Computed values

Task: estimate the r2SCAN result for Ni7Pd in Fm-3m, No. 225.
Answer: mass density 9.60 g/cc, E_compound − E_competing phases 41 meV per atom, energy of cohesion 4.55 eV per atom and density of states at the Fermi level 1.27 per eV per atom

Task: estimate the r2SCAN result for Ce2NiRu in P2_1/c, No. 14.
Answer: mass density 9.04 g/cc, E_compound − E_competing phases 112 meV per atom, energy of cohesion 5.06 eV per atom and density of states at the Fermi level 1.16 per eV per atom

Q: What does r2SCAN+rVV10 give for Sc2TiN in Immm?
A: The mass density is 3.74 g/cc, the E_compound − E_competing phases is 71 meV per atom, the energy of cohesion is 5.60 eV per atom and the density of states at the Fermi level is 0.67 per eV per atom.

Q: What does r2SCAN+rVV10 give for Ce3HgO in Pm-3m, No. 221?
A: The mass density is 8.99 g/cc, the E_compound − E_competing phases is 12 meV per atom, the energy of cohesion is 4.74 eV per atom and the density of states at the Fermi level is 1.22 per eV per atom.

Q: What does PBEsol give for Mg3Au6In in P21/m?
A: The mass density is 12.94 g/cc, the E_compound − E_competing phases is 22 meV per atom and the density of states at the Fermi level is 0.28 per eV per atom.

Task: estimate the r2SCAN result for Sr2Ti3O8 in C2/m, No. 12.
Answer: mass density 4.29 g/cc, E_compound − E_competing phases 46 meV per atom and energy of cohesion 6.48 eV per atom

Task: estimate the r2SCAN result for Sr2SnSe4 in Ama2, No. 40.
Answer: mass density 4.68 g/cc, E_compound − E_competing phases 4 meV per atom and energy of cohesion 3.95 eV per atom

Q: What does r2SCAN give for Rh18Zn10SnB8 in P4/mbm, No. 127?
A: The mass density is 9.88 g/cc, the E_compound − E_competing phases is 22 meV per atom, the energy of cohesion is 4.94 eV per atom and the density of states at the Fermi level is 0.26 per eV per atom.

Task: estimate the r2SCAN result for TaWNi6 in Pmm2, No. 25.
Answer: mass density 12.64 g/cc, E_compound − E_competing phases -2 meV per atom, energy of cohesion 5.69 eV per atom and density of states at the Fermi level 0.56 per eV per atom

Q: What does r2SCAN give for Sc3Ti5N8 in R-3m, No. 166?
A: The mass density is 5.01 g/cc, the E_compound − E_competing phases is 8 meV per atom, the energy of cohesion is 6.64 eV per atom and the density of states at the Fermi level is 0.36 per eV per atom.

Task: estimate the r2SCAN result for Mg6SeS5 in C2/m, No. 12.
Answer: mass density 2.95 g/cc, E_compound − E_competing phases 9 meV per atom and energy of cohesion 3.93 eV per atom

Task: estimate the r2SCAN result for SmMn2Si2 in I4/mmm, No. 139.
Answer: mass density 6.04 g/cc, E_compound − E_competing phases -60 meV per atom and density of states at the Fermi level 0.67 per eV per atom

Task: estimate the r2SCAN result for Cu8Ga7OsO16 in P1.
Answer: mass density 6.43 g/cc, E_compound − E_competing phases 230 meV per atom and energy of cohesion 4.46 eV per atom

Q: What does HSEsol give for Ba16Ti7SnSe32 in Cm (no spin)?
A: The mass density is 5.02 g/cc.

Q: What does r2SCAN give for Pt4Cu in I4/m, No. 87?
A: The mass density is 19.16 g/cc, the E_compound − E_competing phases is 32 meV per atom, the energy of cohesion is 5.41 eV per atom and the density of states at the Fermi level is 1.30 per eV per atom.

Task: estimate the r2SCAN result for Fe3Ni4Ga in P4/mmm.
Answer: mass density 8.58 g/cc, E_compound − E_competing phases 25 meV per atom, energy of cohesion 4.59 eV per atom and density of states at the Fermi level 0.53 per eV per atom

Task: estimate the r2SCAN+U result for YCu2O4 in C2/c, No. 15.
Answer: mass density 6.11 g/cc and E_compound − E_competing phases -43 meV per atom

Q: What does r2SCAN+rVV10 give for AgC6F5 in P-1?
A: The mass density is 2.84 g/cc, the E_compound − E_competing phases is 403 meV per atom and the energy of cohesion is 5.15 eV per atom.

Q: What does r2SCAN+rVV10 give for BiIn3Se2 in I4/mmm, No. 139?
A: The mass density is 7.36 g/cc, the E_compound − E_competing phases is 61 meV per atom, the energy of cohesion is 3.04 eV per atom and the density of states at the Fermi level is 0.32 per eV per atom.

Task: estimate the r2SCAN result for TlGeF5 in C2/c, No. 15.
Answer: mass density 5.64 g/cc, E_compound − E_competing phases -21 meV per atom and energy of cohesion 3.99 eV per atom

Q: What does r2SCAN give for MnCoAl2 in P4/mmm, No. 123?
A: The mass density is 5.63 g/cc, the E_compound − E_competing phases is 20 meV per atom, the energy of cohesion is 4.19 eV per atom and the density of states at the Fermi level is 0.33 per eV per atom.

Task: estimate the r2SCAN+rVV10 result for Ag2InAlSe4 in I-4, No. 82.
Answer: mass density 5.40 g/cc, E_compound − E_competing phases 1 meV per atom and energy of cohesion 3.55 eV per atom

Task: estimate the r2SCAN result for CrB-type yttrium monosilicide.
Answer: mass density 4.47 g/cc, E_compound − E_competing phases -77 meV per atom, energy of cohesion 5.29 eV per atom and density of states at the Fermi level 0.48 per eV per atom
As measured, YSi (Cmcm) has a density of 4.5 g/cm³ (Bf).

Q: What does r2SCAN give for Cu12RhO4(PO4)3 in P1?
A: The mass density is 5.51 g/cc, the E_compound − E_competing phases is 139 meV per atom, the energy of cohesion is 4.44 eV per atom and the density of states at the Fermi level is 0.25 per eV per atom.